Computed values

formula  symmetry  method  remark  formation energy [eV/atom]
HfV2Al3In  Fmm2  r2SCAN  -  -0.26
NbRuPt2  P4/mmm, #123  TM  -  -0.54
VRh3  Pm-3m, #221  vdW-DF3-opt2  -  -0.39
Ga3Al2AsSb4  Imm2, #44  r2SCAN+D4  doubtful: it includes the strain energy of another functional's geometry  -0.26
HgZn3STe3  P3m1  LDA  -  -0.28
YZn2Ga2  I4/mmm, #139  MACE-MPA-0 (machine-learned potential)  -  -0.43
Ta2HfMoP4  P3m1  LDA  -  -1.01
Mo5W4  P-3m1, #164  PET-MAD-S 1.6 (machine-learned potential)  -  0.00
Si4Ge3Sn  Pm  r2SCAN-L  -  0.08
RuTeSe  Pmn2_1, #31  PBEsol  -  -0.39
BaAg2SnS2Se2  C2  LAK  doubtful: it includes the strain energy of another functional's geometry  -0.93
MoAu2Ag  P4/mmm  MS-B86bl  doubtful: it includes the strain energy of another functional's geometry  0.08
Na2MnSnSTe3  Cm, #8  PET-OMat-S (machine-learned potential)  -  -0.51
ScTa5  P-62m, #189  HSE06  -  0.28
Ag2SiSTe2  Cmc2_1, #36  PET-OMat-S (machine-learned potential)  -  -0.14
Ta2InC  R3m, #160  PBEsol  -  -0.46
HfIn6  Fm-3m, #225  PBEsol  -  -0.05
Hf2ZrPtS8  C2/m  PBEsol  -  -1.22
Mg4CuZn  I422, #97  N12  -  -0.04
InAl4AsSb4  R3m  HSE06  doubtful: it includes the strain energy of another functional's geometry  -0.30
Sr4BaTe5  I4/mmm, #139  WC  doubtful: it includes the strain energy of another functional's geometry  -1.76
Ta3Al5  Fmm2, #42  MACE-MPA-0 (machine-learned potential)  -  -0.14
NaLi2BiBr6  R-3, #148  PBEsol  -  -1.36
barium thioaluminate  Cccm, #66  AM05  doubtful: it includes the strain energy of another functional's geometry  -1.43